Calculated properties

4H-SiC [P63mc], Ni on Si's site, 4H polytype, charge 0, spin 1, on the hexagonal site of Si, about Cs symmetry, nucleus: Ni with 4 C at 1.95 to 1.97 Å, part of the defect and with the most spin
functional: DD-PBE0 on HSE06 geometries
remark: transition-metal guests' couplings missed their lab check; the orbital term is left out, and may be large
⁶¹Ni anisotropic hyperfine interaction constant b (A<sub>∥</sub> = a + 2b): -21.0 MHz

α-cristobalite SiO2(101) with 4.9 single silanols per nm², C atom (in C3H8ClOSi; bonded to 3 H and C) of the adsorbed product of the step O-Si(nPr)Cl2* + H2O → O-Si(nPr)Cl(OH)* + HCl (earlier: Si(nPr)Cl3 binds at O-H and loses Cl as HCl), coverage 0.61 per nm²
functional: PBEsol ΔSCF on r2SCAN+rVV10 geometries
remark: not checked against measurements; the product may have lower forms
core-level C 1s binding-energy shift (relative to C bonded to 3 H and C in gaseous Si(nPr)Cl3): -0.89 eV

non-crystalline RuO<sub>2</sub> skin on Ru(0001) carrying 3.8 OH groups per nm² (native oxide of ruthenium, modelled), reaction Ru(EtCp)2 → C14H17Ru* + H* (by C-H scission; Ru(EtCp)2 = bis(ethylcyclopentadienyl)ruthenium) at a full inhibitor layer of (dimethylamino)trimethylsilane (bound by SiMe3(NMe2) + H* → SiC3H9* + C2H7N; 2.5 per nm²), 10 Pa gas pressure, 1.57 nm² cell
functional: transition-state theory on optB88-vdW//r2SCAN+rVV10
remark: not checked against measurements; a product has no bond to the surface, and might desorb; from a constrained structure, not a true saddle; its electronic state is in doubt; one patch of a glass that a learned potential made; with estimated vibrations
log10 k<sub>r</sub> (reverse reaction, k<sub>r</sub> in s⁻¹) at 250 °C: 8.4

bare monoclinic-phase HfO<sub>2</sub> (-111) substrate, surface Hf atom (bonded to 6 O, and to Cl of the adsorbate; 1.0 Å below the adsorbate-free surface's top heavy atom; one of 2 alike) beside intact adsorbed MoO2Cl2, θ = 0.76 nm⁻²
functional: PBEsol ΔSCF on r2SCAN+rVV10 geometries
remark: its lab check passed, but had no case like this; less sure for a transition metal in a compound
E<sub>B</sub>(Hf 4f7/2) − E<sub>B</sub>(substrate Hf 4f7/2): 0.10 eV

HfZrO4 [Pc], Ta on Hf's site, an ordered alloy, in its lowest form at each charge
functional: DFT-HSE06
remark: the supercell may bias an open shell's anisotropy; not checked against measurements
defect level E(0/-1) − E<sub>v</sub>, hydrostatic strain with ΔV/V₀ = -1.5%: 5.157 eV
defect level E(0/-1) − E<sub>v</sub>, hydrostatic strain with ΔV/V₀ = +1.5%: 5.051 eV
defect level E(0/-1) − E<sub>v</sub>, (001) biaxial strain of -2%: 5.192 eV
defect level E(0/-1) − E<sub>v</sub>, (001) biaxial strain of +2%: 5.038 eV
Fermi level above E<sub>V</sub> at which the stable charge state changes between 0 and -1, at -1% strain under uniaxial stress along [100]: 5.085 eV
Fermi level above E<sub>V</sub> at which the stable charge state changes between 0 and -1, at +1% strain under uniaxial stress along [100]: 5.112 eV

Ru(0001) with 1 ML of H in fcc sites, C atom (in C9H24NO3Si, which has no bond to the surface; bonded to 3 H and C; one of 3 alike) of reacted (3-aminopropyl)triethoxysilane (turned into C9H24NO3Si (with H from the slab, with no bond to the surface)), θ = 0.63 nm⁻²
functional: r2SCAN ΔSCF on r2SCAN+rVV10 geometries
remark: not checked against measurements; other products may be lower
initial-state part of the C 1s shift (relative to C bonded to 3 H and C in gaseous APTES, after adding the adsorbate-free surface's work function): 1.57 eV

shorted MIM capacitor with a wurtzite Al<sub>0.67</sub>Sc<sub>0.33</sub>N(0001) dielectric and Mo(110) electrodes, 10-cation-plane alloy film, zigzag-chain minority-cation order, Mo (bcc) strained to match, abrupt contacts, single-domain state
functional: PBEsol on r2SCAN+rVV10 geometries
remark: the same calculation in r2SCAN+rVV10 missed its lab check; includes any change in the interface's bonding
ΔΦ<sub>B</sub> for electrons (P away from electrode − P toward electrode): -0.36 eV

the third transition state in the aqueous cleavage of the Si-Sn bond of Si(OH)3-SnH3 (a cluster model of SiGeSn) by water, 3 further explicit waters, in pure water, associative path; at this point: Si-O forms
functional: ωB97M-V/SMD//B3LYP-D4
IAO partial charge of the central Si: 1.92 e
IAO charge on the leaving Sn: -0.20 e
Wiberg bond index of the forming Si–O bond: 0.25

alpha-gallium nitride, Co<sub>i</sub> defect, charge +2, spin 3/2, about C3v symmetry, nucleus: Co with 3 N at 2.04 Å and 6 Ga at 2.32 to 2.58 Å, part of the defect and with the most spin
functional: PBEsol on HSE06 geometries
remark: not checked against measurements
C<sub>Q</sub>(⁵⁹Co): 96.1 MHz

layered hexagonal (held flat) GaN with Zn on 12.5% of the cation sites and Zr on 12.5% of the cation sites, stress-free, one quasi-random Ga36Zn6Zr6N48 cell
functional: r2SCAN+rVV10
remark: not checked against measurements
total energy relative to the wurtzite structure: 310.0 meV per formula unit

bixbyite indium oxide, vacancy on In's site, C2 site of the In sublattice, net charge -3, 1x10^20 defects per cm^3, ignoring scattering by free electrons and holes
functional: r2SCAN + T-matrix and Boltzmann transport
remark: this method missed its lab check on dopants that give free carriers; the defect's scattering is probably a little low; the change in the bonds probably reaches beyond the atoms calculated; a lower structure may have been missed; this charge state may not be the stable one
relative lowering of the 300 K lattice thermal conductivity: 25 %
thermal resistivity increment ΔW (300 K): 24 m K/kW

cobalt disilicide [No. 225], Hf<sub>Si</sub> defect
functional: RPBE
remark: not checked against measurements
formation energy above that of the most favorable Hf site, at the Co-rich extreme where the formation energy of a native defect falls to zero: 0.00 eV
formation energy above that of the most favorable Hf site, at the Si-rich extreme where the formation energy of a native defect falls to zero: 0.32 eV
formation energy relative to the most stable Hf site, at the midpoint of the chemical potential range: 0.09 eV